Calculations on TaV₂Ge₂ (P4/mbm) with PBEsol+DMFT yield a maximum long-time d-shell magnetic moment in the paramagnetic phase of 0.281 μB, a maximum short-time (τ = 0) d-shell moment of 1.879 μB and a mass enhancement m*/m of 1.256. Calculations on Mg₂NiGaO₆ (R3) with PBEsol+DMFT yield a maximum long-time d-shell magnetic moment in the paramagnetic phase of 0.081 μB, a maximum short-time (τ = 0) d-shell moment of 1.207 μB and a mass enhancement m*/m of 1.050. With PBEsol+DMFT, we obtain for Co₂Ag₂Cu₃ (Cm) a maximum long-time d-shell magnetic moment in the paramagnetic phase of 1.079 μB, a maximum short-time (τ = 0) d-shell moment of 1.670 μB and a mass enhancement m*/m of 2.823. Calculations on MgTaRu2 (Fm-3m) with PBEsol+DMFT yield a maximum long-time d-shell magnetic moment in the paramagnetic phase of 0.044 μB, a maximum short-time (τ = 0) d-shell moment of 1.416 μB and a mass enhancement m*/m of 1.092. With PBEsol+DMFT, we obtain for δ′-NbN a maximum long-time d-shell magnetic moment in the paramagnetic phase of 0.054 μB, a maximum short-time (τ = 0) d-shell moment of 1.565 μB and a mass enhancement m*/m of 1.073. Calculations on Zr₂MoGe₆ (C222) with PBEsol+DMFT yield a maximum long-time d-shell magnetic moment in the paramagnetic phase of 0.085 μB, a maximum short-time (τ = 0) d-shell moment of 1.768 μB and a mass enhancement m*/m of 1.042. With PBEsol+DMFT, we obtain for MgCdCoAs₂O₈ (P1) (biaxially strained by +1.6% in the (001) plane, cell otherwise fixed) a maximum long-time d-shell magnetic moment in the paramagnetic phase of 2.896 μB and a maximum short-time (τ = 0) d-shell moment of 2.917 μB. Calculations on Mo4MnGaSe8 (F-43m) (-2% biaxial strain in the (111) plane) with PBEsol+DMFT yield a maximum long-time d-shell magnetic moment in the paramagnetic phase of 3.222 μB and a maximum short-time (τ = 0) d-shell moment of 3.396 μB. Calculations on FeNi₄Cd₃ (P4/mmm) with PBEsol+DMFT yield a maximum long-time d-shell magnetic moment in the paramagnetic phase of 2.504 μB and a maximum short-time (τ = 0) d-shell moment of 2.710 μB. Calculations on BaFeMnP2 (I-4m2) with PBEsol+DMFT yield a maximum long-time d-shell magnetic moment in the paramagnetic phase of 0.911 μB, a maximum short-time (τ = 0) d-shell moment of 2.119 μB and a mass enhancement m*/m of 1.789. Calculations on Pd3FePt4 (P4/mmm) (on the lattice of Mn3FePt4) with PBEsol+DMFT yield a maximum long-time d-shell magnetic moment in the paramagnetic phase of 2.649 μB and a maximum short-time (τ = 0) d-shell moment of 2.845 μB. With PBEsol+DMFT, we obtain for RuIrCuZn (F-43m) (at the lattice parameters of FeIrCuZn) a maximum long-time d-shell magnetic moment in the paramagnetic phase of 0.221 μB, a maximum short-time (τ = 0) d-shell moment of 1.531 μB and a mass enhancement m*/m of 1.152. With PBEsol+DMFT, we obtain for Co₃Ir₄ (I4/mmm) a maximum long-time d-shell magnetic moment in the paramagnetic phase of 0.721 μB, a maximum short-time (τ = 0) d-shell moment of 1.609 μB and a mass enhancement m*/m of 1.792. With PBEsol+DMFT, we obtain for Sc₃CoCu₂ (P4/mmm) a maximum long-time d-shell magnetic moment in the paramagnetic phase of 0.298 μB, a maximum short-time (τ = 0) d-shell moment of 1.435 μB and a mass enhancement m*/m of 1.233. Calculations on delafossite PdCoO₂ (under uniaxial strain of -1% in the [0001] direction) with PBEsol+DMFT yield a maximum long-time d-shell magnetic moment in the paramagnetic phase of 0.072 μB, a maximum short-time (τ = 0) d-shell moment of 1.030 μB and a mass enhancement m*/m of 1.215. With PBEsol+DMFT, we obtain for CrCo (Pm-3m) a maximum long-time d-shell magnetic moment in the paramagnetic phase of 1.834 μB, a maximum short-time (τ = 0) d-shell moment of 2.684 μB and a mass enhancement m*/m of 3.401.